Computed values

Task: estimate the r²SCAN result for Zn at the Σ7 (321)[-111] symmetric tilt grain boundary in fcc Rh (most stable site, one solute atom per 0.81 nm²).
Answer: distance between the zinc solute and its closest rhodium neighbor 2.47 angstrom, Bader charge of solute Zn 0.42 e and V_Voronoi of the Zn solute 13.9 Å^3